First-principles data

When CH on the (111) surface of iridium precovered with 9.7 fluorine atoms per nm² (periodic surface cell of 1.03 square nanometres) is calculated with rev-vdW-DF2, the closest C(ads)–Ir(surf) contact is 2.00 Å and the C–H bond distance in the adsorbate is 1.10 Å.